At the HSE level, hydrogen interstitial (H_i) in amorphous In-Sc oxide with In:Sc = 5:1 (mean over 3 sites with 3 In around the site) (remark: a learned potential made the glass; probably too shallow; leaves out levels buried in the valence band) shows an occupied H single-particle level referenced to the conduction band edge, charge -1 of -2.18 eV. At the HSE06 (relaxed in HSE06) level, H at an interstitial site in amorphous In-Al-Zn oxide (In:Al:Zn = 3:1:2 at. ratio) (mean over sites) (remark: a learned potential made the glass; probably too shallow; leaves out levels buried in the valence band, so may be too shallow) shows an occupied H single-particle level referenced to the conduction band edge, charge -1 of -1.97 eV. According to HISS, hydrogen interstitial (H_i) in amorphous In-Sn oxide with In:Sn = 5:1 (mean over sites) (remark: a learned potential made the glass; leaves out levels buried in the valence band, so may be too shallow) has an occupied H single-particle level referenced to the conduction band edge, charge -1 of -2.27 eV. According to HSE, hydrogen interstitial (H_i) in amorphous Sn-Zn oxide with Sn:Zn = 1:1 (mean over 4 sites with 1 Sn around the site) (remark: a learned potential made the glass; probably too shallow; leaves out levels buried in the valence band) has an occupied H single-particle level referenced to the conduction band edge, charge -1 of -1.89 eV.